At the TASK level, an As_2O≡Ga• centre near the interface of Al2O3 on Ga-terminated GaAs(001) (GaAs side, 0.7 Å from interface 1, i.e. the upper (001) face of GaAs with cation termination meeting Al2O3) (remark: one site in one model; a metastable level in HSE06; the same calculation in HSE06 failed its lab check on Si and SiC) shows a transition level above valence band of GaAs (+1/0) of 1.02 eV and a transition level above valence band of GaAs (0/-1) of 1.19 eV.